{"compound": "gas-phase dissociative ionization e⁻ + InMe3(SMe2) → InMe2(SMe2)⁺ + CH3 + 2 e⁻", "method": "PBE0-D3(BJ)//ωB97X-D3(BJ)", "remark": "not checked against measurements", "thermochemical threshold energy at 0 K [eV]": 7.69}
{"compound": "amorphous HfO2 with 6.7 F per nm²", "system": "inhibitor layer of aniline (bound by aniline → aniline*), 1.19 nm² cell, 0.8 molecules per nm²", "method": "transition-state theory on HSE06-D3(BJ)//r²SCAN+rVV10", "remark": "r2SCAN+rVV10 missed its lab check on layers' densities and losses; one patch of a glass that a learned potential made; the slab has a lower form", "log10 of the rate constant of molecular desorption in s⁻¹ (150 °C)": -0.3, "log10 of the rate constant of molecular desorption in s⁻¹ (250 °C)": 3.1, "log10 of the rate constant of molecular desorption in s⁻¹ (350 °C)": 5.4, "log10 of the rate constant of molecular desorption in s⁻¹ (450 °C)": 7.1}
{"compound": "H-covered Si(001)-2×1 with unrebonded SB steps", "system": "reaction H* + H* → H2(g) (recombinative desorption) at two neighbouring atoms of a step's edge (Ge-H and Ge-H), 4.73 nm² cell", "method": "HSE06-D3(BJ)//r²SCAN+rVV10 with a ωB97M-V cluster correction", "remark": "r2SCAN+rVV10 missed its lab check on barriers; a spin crossing wasn't calculated; a state with two lone dangling bonds may have a lower, spin-polarized form", "activation barrier [eV]": 2.25, "reverse barrier (from the adsorbed products) [eV]": 0.31}
{"compound": "amorphous Al2O3/amorphous InGaZn4O7 heterostructure", "system": "O atom (bonded to 2 Al at 1.80 to 1.88 Å and 1 Zn at 1.90 Å; 2.8 Å from the defect's centre; 0.1 Å into the amorphous InGaZn4O7 from the interface) at C on O's site with added H (charge +4; spin moment 1 μB; 1.6 Å into the amorphous InGaZn4O7 from the interface) in a stack", "method": "PBEsol ΔSCF on HSE06 geometries", "remark": "atoms' shifts narrowly missed their lab check; one small model of the interface; includes a wider rearrangement of the stack; a lower structure may be missing", "initial-state part of the O 1s shift (relative to the mean line inside the amorphous InGaZn4O7 without the defect) [eV]": -0.10, "final-state (screening) part of the O 1s shift (relative to the mean line inside the amorphous InGaZn4O7 without the defect) [eV]": 0.90}
{"compound": "elementary step cyclo[C(CHC)CHCCHCHCH]* + O* -> cyclo[C(CHC)CCCHCHCH]* + OH* on the Ru(0001) surface", "method": "r²SCAN+rVV10//rev-vdW-DF2", "remark": "not checked against measurements", "reaction energy (each species adsorbed separately) [eV]": 1.05}
{"compound": "α-PbO2-type TiO2 with 1 B for Ti and 1 Ta for Ti in 8 formula units", "system": "lowest arrangement found, stress-free, space group P1", "method": "HSE06 on r²SCAN+rVV10 geometries", "remark": "not checked against measurements; the α-PbO2-type cell's phonons weren't tested", "computed band gap [eV]": 4.32}
{"compound": "tetragonal Ni2B", "space_group": "I4/mcm", "method": "rev-vdW-DF2", "remark": "not checked against measurements", "harmonic enthalpy of formation at 298 K [eV/atom]": -0.298}
{"compound": "the gas-phase dissociative ionization e⁻ + TaCl5(NMe3) → TaCl4(NMe3) + Cl⁺ + 2 e⁻", "method": "ωB97M-V//ωB97X-D3(BJ)", "remark": "not checked against measurements", "thermochemical threshold energy at 0 K [eV]": 16.35}
{"compound": "the reaction AlCl3F* → AlCl2F* + Cl* on Al-terminated γ-TiAl(110)", "method": "harmonic transition-state theory on r²SCAN+rVV10//rev-vdW-DF2", "remark": "the same calculation in rev-vdW-DF2 missed its lab check on barriers; the slab's lower magnetic state isn't used", "log10 of the forward rate constant in s⁻¹ (200 °C)": 12.2, "log10 of the forward rate constant in s⁻¹ (300 °C)": 12.3, "log10 of the forward rate constant in s⁻¹ (400 °C)": 12.3, "log10 of the backward rate constant in s⁻¹ (300 °C, per site at unit coverages)": 10.2}
{"compound": "cubic W", "space_group": "Im-3m", "system": "migration of a substitutional Re impurity atom into a neighboring V_W, d = 2.74 Å, Δ(x, y, z) = (0.5, 0.5, 0.5) in fractional coordinates", "method": "RPBE", "remark": "not checked against measurements", "energy barrier [eV]": 1.75}
{"compound": "adlayer of NiCp on Al/Ni-terminated NiAl(110)", "system": "A = 1.64 nm²", "method": "optB88-vdW//rev-vdW-DF2", "remark": "not checked against measurements", "mean formation energy per adsorbate (4.3 per nm², against Ni(s), CH4(g) and H2(g)) [eV]": 5.44}
{"compound": "borophosphosilicate glass (BPSG) with 3 B and 2 P atoms per 14 Si atoms (Si28B6P4O75 cell)", "system": "one H2O molecule, lowest-energy interstitial site of one cell, centre 1.93 Å from the nearest pristine host atom, shortest contact with the host H···O 1.36 Å", "method": "PBE0-D3(BJ) on r²SCAN+rVV10 geometries", "remark": "not checked against measurements; the glass is a bond-switching model", "solution energy (from the free gas, negative if bound) [eV]": -0.62}
{"compound": "one absorbed water molecule (undissociated or split into a hydroxyl pair) in an amorphous oxide with cation ratio In:Ga:Zn = 2:1:3", "system": "Fermi level at the conduction band minimum, against water vapour", "method": "HSE06", "remark": "a learned potential made the glass; not checked against measurements, and a related check on crystals missed; without dispersion", "standard deviation over sites beside voids of the formation energy (charge 0, as two hydroxyls) [eV]": 0.32, "standard deviation over sites beside voids of the formation energy (charge 0, as a whole molecule) [eV]": 0.36}
{"compound": "an adatom of F on free-standing monolayer GaTe", "method": "dielectric-dependent range-separated hybrid r²SCAN", "highest stable charge [e]": 1, "lowest stable charge [e]": -1}
{"compound": "gas-phase reaction Ge(OMe)4 + H2O → Ge(OH)(OMe)3 + MeOH", "method": "transition-state theory on ωB97M-V//PBE0-D3(BJ)", "remark": "not checked against measurements; the barrier from the reactants' complex may be much higher", "log10 of the rate per molecule in s⁻¹ under 100 Pa of the co-reactant (200 °C)": -4.1, "log10 of the rate per molecule in s⁻¹ under 100 Pa of the co-reactant (300 °C)": -3.0, "log10 of the rate per molecule in s⁻¹ under 100 Pa of the co-reactant (400 °C)": -2.2}
{"compound": "initially bare amorphous Al2O3, after adsorbing 2.7 HCl per nm²", "system": "removal of one surface atom as H2O(g), 1.11 nm² cell", "method": "HSE06//r²SCAN+rVV10", "remark": "not checked against measurements; a rebuilt layer, which a real surface needn't reach; an upper bound; one patch of a glass that a learned potential made", "removal energy (at the easiest site found, with any ligands taken from the surface) [eV]": 2.22}
{"compound": "orthorhombic TiSi2", "space_group": "Fddd", "system": "isolated [100] nanowire with a diameter of 0.58 nm, made, crystal axes a, b, c in increasing length, each repeating unit containing 9 atoms as Ti3Si6, conduction along the wire length at 300 K", "method": "r2SCAN", "remark": "not checked against measurements; partly reconstructed from the ideal cut; magnetic here, unlike the bulk, perhaps spuriously; a lower magnetic state may have been missed", "ballistic conductance (Fermi level shifted by -0.2 eV) [G₀]": 0.909, "ballistic conductance (Fermi level shifted by -0.1 eV) [G₀]": 0.107, "ballistic conductance (Fermi level shifted by +0.1 eV) [G₀]": 0.180, "ballistic conductance (Fermi level shifted by +0.2 eV) [G₀]": 1.12}
{"compound": "diamond cubic Si", "system": "Fe at an interstitial site, charge 0, spin 1, about Td symmetry, nucleus: Si with 4 Si at 2.35 to 2.36 Å, 4.72 Å from the atom with the most spin, mean of 4 alike", "method": "PBEsol on HSE06 geometries", "remark": "the isotropic part lacks core polarization", "isotropic ²⁹Si hyperfine coupling a [MHz]": 1.08, "axial ²⁹Si hyperfine coupling b (A∥ = a + 2b) [MHz]": -0.18}
{"compound": "the gas-phase reaction Cu(acac)(PMe3) → Cu(acac) + PMe3", "system": "acac: acetylacetonato", "method": "a collision-limit estimate on r²SCAN-D4//PBE0-D3(BJ)", "remark": "not checked against measurements", "log10 of an upper bound on the high-pressure rate constant in s⁻¹ (200 °C)": -4.5, "log10 of an upper bound on the high-pressure rate constant in s⁻¹ (300 °C)": -0.6, "log10 of an upper bound on the high-pressure rate constant in s⁻¹ (400 °C)": 2.1}
{"compound": "amorphous InGaZnO4 generated with a cooling rate of 3 K/ps", "system": "Zn atom (bonded to 4 O at 1.91 to 2.01 Å) (the lower in coupling of 2 such), quenched, defect-free, sample ID 8", "method": "LAK on r²SCAN geometries", "remark": "such values missed their lab check; a learned potential made the glass", "quadrupole coupling C_Q of ⁶⁷Zn [MHz]": -18.5}
{"compound": "a-In–Ga–Zn–O with cation ratio In:Ga:Zn = 5:1:3", "system": "O atom (bonded to 2 In and 1 Zn; 3.32 Å from the defect) at an O vacancy (charge +2; the missing O was bonded to 1 Ga and 2 Zn; nearest metals Zn at 2.4 Å, Ga at 2.5 Å, Zn at 2.7 Å, Zn at 3.0 Å and Zn at 3.4 Å)", "method": "LAK on r²SCAN geometries", "remark": "such values missed their lab check; a learned potential made the glass; includes a lasting rearrangement of the glass", "quadrupole coupling C_Q of ¹⁷O [MHz]": 5.16}
{"compound": "perovskite KTaO3", "system": "(001) film at 0% biaxial strain, space group Pm-3m, pseudocubic axes a ≤ b", "method": "PBEsol on r²SCAN+rVV10 geometries", "remark": "this method missed its lab check", "optical permittivity along a": 5.46, "optical permittivity along b": 5.46, "optical permittivity along c": 5.46}
{"compound": "zinc-blende GaP", "space_group": "F-43m", "system": "O on P's site, in its lowest form at each charge", "method": "HSE06", "remark": "not checked against measurements", "lowest principal value of the elastic dipole (positive if it expands the crystal) (charge +1, Fermi level at the valence band top) [eV]": -8.7, "middle principal value of the elastic dipole (positive if it expands the crystal) (charge +1, Fermi level at the valence band top) [eV]": -8.7, "highest principal value of the elastic dipole (positive if it expands the crystal) (charge +1, Fermi level at the valence band top) [eV]": 1.2}
{"compound": "bixbyite In2O3", "space_group": "Ia-3", "system": "Co-on-In substitution, lowest-energy structure taken separately for each charge", "method": "HSE06", "remark": "the supercell may bias an open shell's anisotropy; not checked against measurements", "change in formation energy at a hydrostatic volume change of -1.5% (charge +1, Fermi level at the valence band top) [meV]": -197, "change in formation energy at a hydrostatic volume change of +1.5% (charge +1, Fermi level at the valence band top) [meV]": 185, "change in formation energy at -2% biaxial strain in the (001) plane in the most favourable orientation (charge +1, Fermi level at the valence band top) [meV]": -237, "change in formation energy at +2% biaxial strain in the (001) plane in the most favourable orientation (charge +1, Fermi level at the valence band top) [meV]": 278, "change in formation energy at -1% strain under uniaxial stress along [110] in the most favourable orientation (charge +1, Fermi level at the valence band top) [meV]": -55, "change in formation energy at +1% strain under uniaxial stress along [110] in the most favourable orientation (charge +1, Fermi level at the valence band top) [meV]": 29}